Calculations on gaseous CHBr2 (name: dibromomethyl radical) with ωB97M-V//ωB97X-D3(BJ) yield an adiabatic ionization energy of 8.05 eV. With r2SCAN-D4//ωB97X-D3(BJ), we obtain for gaseous CH2ClBr (name: bromochloromethane) an adiabatic ionization energy of 10.27 eV. Calculations on gaseous CH3CHF (name: 1-fluoroethyl radical) with PBE0-D3(BJ)//ωB97X-D3(BJ) yield an adiabatic ionization energy of 7.92 eV. Calculations on gaseous SnCl3(OSiH3) (name: trichloro(siloxo)tin) with r2SCAN-D4//ωB97X-D3(BJ) (remark: not checked against measurements; the ion is at best metastable) yield an adiabatic ionization energy of 10.24 eV. Calculations on gaseous Co(CO)2(CNMe) (name: dicarbonyl(methyl isocyanide)cobalt) with ωB97M-V//ωB97X-D3(BJ) (remark: not checked against measurements) yield an adiabatic ionization energy of 5.82 eV. With PBE0-D3(BJ)//ωB97X-D3(BJ), we obtain for gaseous IrCp(NMe3) (name: (cyclopentadienyl)(trimethylamine)iridium) (remark: not checked against measurements) an adiabatic IE with rearrangement upon ionization of 5.20 eV, an AEA (anion rearranges) of 0.17 eV and a vertical detachment energy of the rearranged anion of 0.70 eV. With B2GP-PLYP-D3(BJ)//ωB97X-D3(BJ), we obtain for gaseous FeO(OH) (name: hydroxooxoiron) (remark: not checked against measurements; the double hybrid and the other functionals disagree; a ground state's spin is unsure; spin-contaminated; an electronic state is unsure) an adiabatic ionization energy of 10.58 eV. With ωB97M-V//ωB97X-D3(BJ), we obtain for gaseous InCl2(PMe3) (name: dichloro(trimethylphosphine)indium) (remark: not checked against measurements) an adiabatic ionization energy of 6.32 eV. Calculations on gaseous RuF(OH) (name: fluoro(hydroxo)ruthenium) with B2GP-PLYP-D3(BJ)//ωB97X-D3(BJ) (remark: not checked against measurements; a ground state's spin is unsure) yield an adiabatic ionization energy of 9.48 eV. Calculations on gaseous AsHBr2 (name: dibromoarsine) with B2GP-PLYP-D3(BJ)//ωB97X-D3(BJ) (remark: not checked against measurements) yield an adiabatic ionization energy of 9.60 eV, an EA (vertical) of 0.35 eV, an AEA of 1.90 eV and an E(neutral) − E(anion) at the anion's equilibrium geometry of 3.75 eV. Calculations on gaseous CH2Cl (name: chloromethyl radical) with ωB97M-V//ωB97X-D3(BJ) yield an adiabatic ionization energy of 8.67 eV and an AEA of 0.66 eV. Calculations on gaseous WCl3 (name: tungsten trichloride) with r2SCAN-D4//ωB97X-D3(BJ) (remark: not checked against measurements; a ground state's spin is unsure) yield an adiabatic ionization energy of 8.07 eV. Calculations on gaseous Al(nPr)Cl (name: chloro(propyl)aluminium) with CCSD(T)//ωB97X-D3(BJ) yield an adiabatic ionization energy of 6.59 eV. With PBE0-D3(BJ)//ωB97X-D3(BJ), we obtain for gaseous CF2I (name: difluoroiodomethyl radical) an adiabatic ionization energy of 8.15 eV. With B2GP-PLYP-D3(BJ)//ωB97X-D3(BJ), we obtain for gaseous GaCl(NMe2)2 (name: chlorobis(dimethylamido)gallium) (remark: not checked against measurements) an adiabatic ionization energy of 7.79 eV, an AEA of 0.55 eV and an E(neutral) − E(anion) at the anion's equilibrium geometry of 1.84 eV. With CCSD(T)//ωB97X-D3(BJ), we obtain for gaseous CoH2F (name: fluorodihydridocobalt) (remark: not checked against measurements; a large triples correction; a ground state's spin is unsure; a species has a lower, rearranged form) an adiabatic IE with rearrangement upon ionization of 7.32 eV.